Simulation summary

substitutional nitrogen (N_O) with additional fluorine near the a-HfO₂/a-In₂O₃ heterointerface, d_int = 2.3 Å (in a-In₂O₃, from interface #1)
functional: r2SCAN meta-GGA
remark: one site in one model; a metastable level in HSE06; the glass itself may hold the carrier; includes a wider rearrangement of the stack; an unsure charge correction; its depth differs with its charge; the same calculation in HSE06 missed its lab check
(+6/+5) charge transition level above the VBM of amorphous In₂O₃: 0.71 eV